Simulation summary

[r2SCAN+rVV10] SrThBr6 [R-3]: crystal density = 4.57 g/cm³, decomposition energy ΔEd (compound minus competing phases) = 56 meV/atom, cohesive energy = 4.25 eV per atom
[r2SCAN+U] Ti₅O₉ [P4/m]: crystal density = 3.74 g/cm³, decomposition energy ΔEd (compound minus competing phases) = 106 meV/atom; vs experiment: Ti5O9 (triclinic, P-1): density = 4.31 g/cm³ (X-ray density)
[GGA-PBE] Nd₃Mg [Pm3̄m]: crystal density = 5.91 g/cm³, decomposition energy ΔEd (compound minus competing phases) = 45 meV/atom, D(EF) = 1.28 per eV per atom
[GGA-PBE] KCuTe [I4/mmm]: crystal density = 3.00 g/cm³, decomposition energy ΔEd (compound minus competing phases) = 116 meV/atom, cohesive energy = 2.75 eV per atom
[GGA-PBE] Ta2SiO7 [F222]: crystal density = 5.66 g/cm³, decomposition energy ΔEd (compound minus competing phases) = 62 meV/atom, cohesive energy = 7.03 eV per atom
[r²SCAN] lithium aluminum disulfide (LiAlS₂) [P2₁2₁2₁]: crystal density = 1.99 g/cm³, decomposition energy ΔEd (compound minus competing phases) = 40 meV/atom, cohesive energy = 4.20 eV per atom
[r2SCAN+rVV10] K₂Pt [Fm3̄m]: crystal density = 4.35 g/cm³, decomposition energy ΔEd (compound minus competing phases) = 183 meV/atom, cohesive energy = 2.61 eV per atom
[GGA-PBE] Na5LiAs2 [P-6m2]: crystal density = 2.37 g/cm³, decomposition energy ΔEd (compound minus competing phases) = 18 meV/atom, cohesive energy = 2.08 eV per atom
[r²SCAN] Ca₁₃Ni₂Zn₃ [Immm], NSP calculation: crystal density = 2.41 g/cm³, cohesive energy = 2.34 eV per atom, D(EF) = 0.84 per eV per atom
[r²SCAN] LuIr₂P₂ [I4/mmm]: crystal density = 13.57 g/cm³, cohesive energy = 5.95 eV per atom, D(EF) = 0.325 per eV per atom
[GGA-PBEsol] K2Pb2S3 [P21/m]: crystal density = 4.21 g/cm³
[r²SCAN] Mg₂Ni₆BH [P6₃mc]: crystal density = 6.60 g/cm³, decomposition energy ΔEd (compound minus competing phases) = 48 meV/atom, cohesive energy = 4.19 eV per atom, D(EF) = 0.08 per eV per atom
[GGA-PBE] Pt₂In [P6₃/mmc]: crystal density = 16.09 g/cm³, decomposition energy ΔEd (compound minus competing phases) = 91 meV/atom, cohesive energy = 4.79 eV per atom, D(EF) = 0.26 per eV per atom
[r²SCAN] Ce₂RuIr₃ [R3̄m], NSP calculation: crystal density = 14.68 g/cm³, cohesive energy = 6.62 eV per atom, D(EF) = 1.90 per eV per atom
[r2SCAN+rVV10] CsTaSe₃ [Pnma]: crystal density = 6.17 g/cm³, decomposition energy ΔEd (compound minus competing phases) = 63 meV/atom, cohesive energy = 4.56 eV per atom
[r²SCAN] silver trifluoride (AgF₃) [R3̄c]: crystal density = 4.50 g/cm³, decomposition energy ΔEd (compound minus competing phases) = -40 meV/atom